rhombohedral AlLaO3 (R-3c), complex of N on the O site and an O vacancy defect by HSE06 (remark: N_O–v_O(+5) may not be converged) -> metastable (5+/4+) thermodynamic transition level above the valence band edge 1.02 eV, metastable (5+/4+) thermodynamic transition level below the conduction band edge 4.44 eV